Calculated properties

Formula, Space group, Method, Result
V7Se8, "P-3m1, #164", r2SCAN+D4, incompressibility 83 GPa
AlScNiS4, "Pnma, #62", HSE06+D3, theoretical smallest direct gap 2.40 eV; volumetric mass density 3.30 g/cm³
BaFe2GeSe6, P4212, "PET-OMat, harmonic, on a structure that the potential relaxed and DFT didn't", "minimum optical mode frequency at Γ from a machine-learning force field (MLFF, imaginary modes negative) -26 cm-1; highest zone-centre mode wavenumber from an ML force field neglecting LO/TO splitting 311 cm-1; minimum phonon frequency over cell-doubling q-points with a machine-learned interatomic potential (negative values denote imaginary frequencies) -26 cm-1; largest imaginary phonon frequency from a machine-learning potential (given as negative, 0 if none) -26 cm-1; highest phonon frequency from a machine-learned interatomic potential 311 cm-1"
Fe2Zn3Ba4Si3O16, "P1, #1", r²SCAN, mean atomic volume 14.8 A^3/atom